DFT results

HSE06-D3(BJ)//r2SCAN+rVV10 with a ωB97M-V cluster correction run on α-cristobalite SiO2(101) with 4.9 single silanols per nm², reaction Sn-O-H* + InMe3 → Sn-O-InMe2* + CH4 (next cycle's ligand exchange; following O-H* + SnCl4 → O-SnCl3* + HCl and then O-SnCl3* + H2O → O-SnCl2(OH)* + HCl and then O-SnCl2(OH)* + H2O → O-SnCl(OH)2* + HCl and then O-SnCl(OH)2* + H2O → O-Sn(OH)3* + HCl; the grafted Sn is bonded to one O and one OH of the surface), 1.63 nm² cell (remark: not checked against measurements; other bonds change too; the starting surface has a lower form) finished: reaction energy (from the separated reactants to the separated products) = -1.77 eV, reaction energy (from the separated reactants to the adsorbed products, before desorption) = -1.89 eV, desorption energy of the gaseous product = 0.12 eV
r2SCAN run on InP (F-43m), ordered alloy with Te on 1 of 8 P sites, neutral In8P7Te cell of symmetry F-43m, in tension along [111], other stresses relaxed finished: shortest In-P distance (among the unstrained crystal's neighbours, at the highest stress) = 2.55 Å, longest In-P distance (among the unstrained crystal's neighbours, at the highest stress) = 3.09 Å, shortest In-Te distance (among the unstrained crystal's neighbours, at the highest stress) = 2.89 Å, longest In-Te distance (among the unstrained crystal's neighbours, at the highest stress) = 3.27 Å
HSE06 (partly with r2SCAN force constants) + T-matrix run on AlN, Al-site Mo, defect charge of +3 (remark: not checked against measurements; the defect's scattering is probably a little low; a charged defect's resonance can depend on the cell's size; from a small supercell, whose images affect the defect strongly) finished: lowest resonant phonon-scattering frequency (sharp or broad, from the scattering phase shifts) = 4.9 THz
r2SCAN+rVV10//rev-vdW-DF2 run on P/RuAl(110) adlayer system with atomic P on the mixed Al/Ru termination, surface cell area 1.01 nm² (remark: not checked against measurements; the slab's lower magnetic state isn't used) finished: mean formation energy per adsorbate (13.8 per nm², against PH3(g) and H2(g)) = -1.15 eV, mean formation energy per adsorbate (15.8 per nm², against PH3(g) and H2(g)) = -0.93 eV
DD-r2SCAN run on GaAs, pair made of an As-site vacancy and As-site Se, spin state with total moment 1 μB for defect charge -1 and 0 μB for defect charge -2, metastable form of the defect at charge -1 (remark: one charge is never the lowest (negative U); the same atoms are lower as another defect; it has rearranged away from the named sites; such values missed their lab check) finished: emission width at 0 K (electron capture at charge -1) = 0.14 eV, emission width at 0 K (hole capture at charge -2) = 0.09 eV
B3LYP-D4/C-PCM run on first transition state in the aqueous cleavage of the Si-O bond of Si((CH2)3NH2)(OH)2-OSiH3 (a cluster model of a low-k film or a silane's monolayer) by acid hydrolysis with H3O⁺, 3 further explicit waters, etchant at 1 mol/L, associative path; at this point: Si-O forms (remark: a structure keeps a stray imaginary mode) finished: Si-O distance (bond to the leaving group) = 1.721 Å, magnitude of the imaginary frequency = 75 cm-1, Si-O distance (forming bond) = 2.201 Å, angle between the forming bond and the bond to the leaving group = 175 degrees
DD-r2SCAN run on monoclinic ZrO2 (#14), pair made of an O self-interstitial and Zr-site Nb, most favourable atomic arrangement for each defect charge (remark: the supercell may bias an open shell's anisotropy; not checked against measurements) finished: lowest principal value of the elastic dipole (positive if it expands the crystal) (charge -2, Fermi level at the valence band top) = -3.4 eV, middle principal value of the elastic dipole (positive if it expands the crystal) (charge -2, Fermi level at the valence band top) = -0.4 eV, highest principal value of the elastic dipole (positive if it expands the crystal) (charge -2, Fermi level at the valence band top) = 6.9 eV
PBEsol run on bare Mo(110), band of the symmetric C-H stretch of CH3 bonded to O (one mode per cell) at the reacting site before the step OMe* → O* + CH3* (earlier: OMe is adsorbed alone), 1.1 nm² cell finished: mean length of the stretching bonds = 1.103 Å
RPBE//r2SCAN+rVV10 run on Br-covered Si(111) at 2.6 Br atoms/nm², starting from the clean (2×2) reconstruction with adatoms and rest atoms, removal of one surface atom as SiBr4(g), 1.53 nm² surface cell (remark: not checked against measurements; an upper bound) finished: removal energy (at the easiest site found, with any ligands taken from the surface) = 3.97 eV
ωB97M-V/SMD//B3LYP-D4 run on the first transition state in the aqueous cleavage of the Si-N bond of Si(OSiH3)2(NH2)-NHSiH3 (a cluster model of silicon oxynitride) by OH⁻ with N(CH3)4⁺, 3 further explicit waters, etchant at 1 mol/L, its parts already together, associative path; at this point: Si-O forms finished: Si-N Wiberg bond order (bond to the leaving group) = 0.77, intrinsic atomic orbital charge on the central Si = 1.81 e, intrinsic atomic orbital charge on the leaving N = -1.18 e, Si-O Wiberg bond order (forming bond) = 0.11
HSE06 run on interstitial H near the interface of amorphous Al2O3 on bixbyite In2O3(001), 2.6 Å into the bixbyite In2O3 from interface 2, bonded to 1 O at charge +1, bonded to 1 Al + 1 In at charge -1 (remark: one site in one model; one charge is only metastable; not converged with the cell's size; its depth differs with its charge; this method missed its lab check) finished: transition level above valence band of bixbyite In2O3 (+1/-1) = 3.42 eV, transition level below conduction band of bixbyite In2O3 (+1/-1) = -0.82 eV, transition level above valence band of amorphous Al2O3 (+1/-1) = 2.98 eV, transition level below conduction band of amorphous Al2O3 (+1/-1) = 2.46 eV
r2SCAN on r2SCAN+rVV10 geometries run on H12Si108 model of a-Si:H with 10% H, reaction Si-Si + HBr → Si-Br + H-Si of one molecule with one Si-Si bond, one 2.33 Å Si–Si′ bond selected for low TS energy, attacked Si with 4 Si nearest neighbors, leaving Si′ with 4, ∠Si–Si′–Si = 89°, 111°, 134° from this bond (remark: barely checked against measurements; a learned potential made the glass; other bonds change too; some cells of the glass have a lower form; probably about 0.2 eV too low, to judge by coupled cluster on molecules; the attacked bond doesn't fully break) finished: transition-state energy (relative to the free gas and the empty glass) = 0.22 eV